Simulation summary

r²SCAN predicts that cubic YScPdAu (F4̄3m) has an imaginary dielectric function ε2 (interband only) at 0.5 eV of 26, an imaginary dielectric function ε2 (interband only) at 0.75 eV of 15, an imaginary dielectric function ε2 (interband only) at 1 eV of 9.3, an imaginary dielectric function ε2 (interband only) at 1.25 eV of 6.0, an imaginary dielectric function ε2 (interband only) at 1.5 eV of 6.9 and an imaginary dielectric function ε2 (interband only) at 2 eV of 7.2.